[revPBE0] SnGe2SiSe4S4 (P2): calculated band gap = 3.77 eV
[r²SCAN] Sr3Cr2O8 (C2), neutral vacancy on the strontium sublattice (VSr) (10-fold site), calculated in a cell of 26 atoms: largest shift of a host atom = 0.287 Å
[rVV10] Hf2VTe6 (C2/m): density of states within about 0.2 eV of the Fermi level = 0.553 states/eV per atom, spin polarisation near the Fermi level = 61.04 %, largest spin moment on one atom = 1.655 μB
[optB88-vdW] PtIn2 (Fm-3m), substitutional aluminum impurity at the platinum site (AlPt), 1 out of 8: density of states within about 0.4 eV of the Fermi level = 0.389 states/eV per atom
[PBEsol+D3] purple plague (AuAl2): density of states within about 0.2 eV of the Fermi level = 0.291 states/eV per atom, mean Fermi velocity = 11.46 10⁵ m/s
[GGA-PBEsol] Ba5Bi3O (Fmmm), neutral vacancy on the barium sublattice (VBa) (12-fold site), calculated in a cell of 36 atoms: density of states within about 0.4 eV of the Fermi level = 0.237 states/eV per atom
[r2SCANh] Sc4SiGeO10 (I-4m2): calculated band gap = 4.26 eV
[GGA-PBEsol] L12 CrPt3 (Pm-3m), substitutional iridium impurity at the chromium site (IrCr), 1 out of 8 (remark: doubtful): lattice constant a = 3.867 Å, mean distance from the doped site to its 12 nearest neighbours = 2.751 Å, change in volume per atom = 0.413 %